r2SCAN+rVV10 gives AP-stacked bilayer PtS2 along the sliding path from AbC AcB to AbC BaC (site letters run upward through the stack, cations lowercase and anions uppercase) (remark: not checked against measurements) a change in the electrostatic potential step (top vacuum minus bottom vacuum) of -191.3 mV, a switchable 2D polarization (half the absolute change in out-of-plane dipole moment per unit area) of 0.847 pC/m, a layer-layer binding energy of 19.62 meV/Å^2, an E_barrier for interlayer sliding of 22.38 meV per unit cell, an interlayer sliding barrier per unit area of 2.078 meV/Å^2 and a maximum lateral force per unit area during interlayer sliding of 518 MPa.

r2SCAN gives Ru substituting for Al at the Σ5 (310)[001] symmetric tilt grain boundary in θ-CuAl2 (one solute atom per 0.91 nm²) (remark: not checked against measurements) a ΔE_seg for the lowest-energy segregation site, bulk CuAl2 substitutional reference (negative = attractive) of -0.72 eV.

rev-vdW-DF2 gives AlF_ads → Al_ads + F_ads on the (110) surface of molybdenum (remark: this method missed its lab check) an ETS − EIS, with the adsorbed reactant as initial state of 1.14 eV and an apparent activation energy relative to the gas-phase reactant of -1.40 eV.

r2SCAN predicts that Ag in an interstitial position (Ag_i) in beta-trisilicon tetranitride (most stable configuration on the diffusion path) (remark: not checked against measurements) has a relaxation volume for q = +1, EF at the VBM of 4.1 Å³ and a relaxation volume in charge state +1 with the Fermi level at the conduction band minimum of 6.5 Å³.

rev-vdW-DF2 gives the elementary step RhF6* + Al* → RhF5* + AlF* on Rh(111) (remark: this method puts whole depositions too far uphill) a reaction energy with each species adsorbed separately of -3.33 eV.

r2SCAN-D4//ωB97X-D3(BJ) gives the gas-phase dissociation CoCp(CO)2 → CoCp(CO) + CO (remark: not checked against measurements; the double hybrid and the other functionals disagree) a D_0 of 1.96 eV.

HSE06 predicts that an O atom (bonded to 1 Si at 1.59 Å and 1 Hf at 1.95 Å with an angle of 122°; 1.0 Å into the amorphous HfO2 from the SiO2/HfO2 interface nearest the channel's lower face) in a stack of aluminum-doped HfO2/SiO2 on (001) silicon (remark: one small model of the interface) has an IAO partial charge on O in the ground state of -0.83 e.

r2SCAN + Boltzmann transport with electron-phonon scattering predicts that L12 ScIr3 (remark: this method missed its lab check) has a resistivity due to electron-phonon scattering at 295 K of 21.3 μΩ-cm and a phonon-limited electron mean free path at 295 K, calculated as ρλ divided by the phonon-limited resistivity of 2.94 nm.

PBEsol gives non-polar orthorhombic (Pbcn) HfO2 with Ce on 6.25% of the cation sites, with the dopants filling adjacent cation planes in turn, normal to the polar phase's b axis (stress-free, Hf30Ce2O64 cell) (remark: not checked against measurements) a ΔE relative to the polar Pca2_1 phase of 62.9 meV per formula unit.

HISS predicts that an As substitutional on O (As_O) in monoclinic hafnium(IV) oxide (space group P2_1/c) (O site with Hf coordination number 3 and average bond distance 2.08 Å, supercell moment 0 μB for charge +7, 1 μB for charge +6) (remark: it has rearranged away from the named sites; one charge is never the lowest (negative U); an unsure charge correction; the host also self-traps holes; such values missed their lab check) has a vertical transition energy for radiative hole capture, initial charge state +6 of 0.26 eV and an E_opt (vertical), hole photoionization to the valence band from charge +7 of 5.27 eV.

HSE06 on r2SCAN geometries gives an O atom (bonded to 2 In and 1 Zn; 3.09 Å from the defect) at an O vacancy (charge 0; the missing O was bonded to 3 In and 1 Zn; nearest metals In at 1.7 Å, Zn at 2.0 Å, In at 2.5 Å, In at 2.9 Å and In at 2.9 Å) in amorphous InGaZnO4 with a low mass density of 5.53 g cm⁻³ (remark: such values missed their lab check; a learned potential made the glass) a C_Q (e²qQ/h) of ¹⁷O of 6.03 MHz.

LAK ΔSCF on r2SCAN geometries gives a Ga atom (neighbours O at 1.84, 1.87, 1.89, 1.94 and 2.10 Å; nearest metal Ga at 2.84 Å) in a-InGaO (In:Ga = 1:5) (pristine, quenched model 1) (remark: not checked against measurements; a learned potential made the glass) a Ga 2p binding energy relative to the average for gallium in the defect-free film of -0.52 eV.